DFT results

HSE06 hybrid DFT run on 4H-SiC (P63mc), H_i-P_Si, in its lowest form at each charge (remark: the pair may not be bound; not checked against measurements) finished: lowest principal value of the elastic dipole (positive if it expands the crystal) (charge +2, Fermi level at the valence band top) = -5.9 eV, middle principal value of the elastic dipole (positive if it expands the crystal) (charge +2, Fermi level at the valence band top) = 0.3 eV, highest principal value of the elastic dipole (positive if it expands the crystal) (charge +2, Fermi level at the valence band top) = 4.1 eV
DD-r²SCAN run on AlN, Ta_Al, in its lowest form at each charge (remark: not checked against measurements) finished: lowest principal value of the elastic dipole (positive if it expands the crystal) (charge +2, Fermi level at the valence band top) = 3.9 eV, middle principal value of the elastic dipole (positive if it expands the crystal) (charge +2, Fermi level at the valence band top) = 3.9 eV, highest principal value of the elastic dipole (positive if it expands the crystal) (charge +2, Fermi level at the valence band top) = 16.8 eV
HSE06 hybrid DFT run on monoclinic HfO2 (P21/c), v_Hf-W_Hf, in its lowest form at each charge (remark: not checked against measurements) finished: lowest principal value of the elastic dipole (positive if it expands the crystal) (charge -2, Fermi level at the valence band top) = -5.8 eV, middle principal value of the elastic dipole (positive if it expands the crystal) (charge -2, Fermi level at the valence band top) = -3.0 eV, highest principal value of the elastic dipole (positive if it expands the crystal) (charge -2, Fermi level at the valence band top) = 7.7 eV
HSE06 hybrid DFT run on GaN, Li_Ga-F_N, in its lowest form at each charge (remark: not checked against measurements) finished: lowest principal value of the elastic dipole (positive if it expands the crystal) (charge +1, Fermi level at the valence band top) = 3.7 eV, middle principal value of the elastic dipole (positive if it expands the crystal) (charge +1, Fermi level at the valence band top) = 8.9 eV, highest principal value of the elastic dipole (positive if it expands the crystal) (charge +1, Fermi level at the valence band top) = 10.1 eV